Calculated properties

| Compound | Space group | System | Functional | Remark | Result |
|---|---|---|---|---|---|
| AgZnGaS3 | Cm | Cr on Zn's site | HSE06 | - | (0/+1) thermodynamic transition level above the valence band edge 0.16 eV; donor ionization energy (0/+1) 1.78 eV; acceptor ionization energy (-1/0) 1.87 eV; (-1/0) thermodynamic transition level below the conduction band edge 0.06 eV |
| AlN | F4̄3m, cubic | praseodymium substitutional on aluminum | HSE06 | 4f levels left out | (0/+1) thermodynamic transition level above the valence band edge 0.67 eV; donor ionization energy (0/+1) 3.88 eV |
| Lu2WO6 | P2/c, #13 | W on the Lu site (W_Lu), site 4g at 0.3 0.32 0.92 | HSE06 | further charges may be stable | (+2/+3) thermodynamic transition level above the valence band edge 3.11 eV; (+2/+3) thermodynamic transition level below the conduction band edge 1.60 eV; (+1/+2) thermodynamic transition level above the valence band edge 3.33 eV; (+1/+2) thermodynamic transition level below the conduction band edge 1.38 eV; (0/+1) thermodynamic transition level above the valence band edge 3.88 eV; donor ionization energy (0/+1) 0.83 eV |
| Ho2Si4CN6 | P21/c | V on Ho's site, site 4e at 0.16 0.09 0.42 | r2SCAN with HSE06 band edges | 4f levels left out | (+1/+2) thermodynamic transition level above the valence band edge 0.69 eV; (+1/+2) thermodynamic transition level below the conduction band edge 3.74 eV; (0/+1) thermodynamic transition level above the valence band edge 1.26 eV; donor ionization energy (0/+1) 3.16 eV; acceptor ionization energy (-1/0) 2.36 eV; (-1/0) thermodynamic transition level below the conduction band edge 2.06 eV |